DFT results

With r²SCAN+rVV10, we obtain for the etch step H(g) → H (on the site's neighbour Ge), with the surface's Ge-Ge parted (the first reaction of H• near the Ge-Ge back bond of (*Ge)(*Si)(*SiF)GeF) on fluorine-passivated Si0.5Ge0.5(100)-2×1 surface with a single F bonded to every dimer atom (near the site: one Ge that starts bonded to Si at 2.37, Ge at 2.43, Ge at 2.45 and Ge at 2.45 Å, 1.22 nm² cell) (remark: one random arrangement of the alloy) a zero-point correction to the reaction energy (from the separated reactants to the product) of 0.18 eV.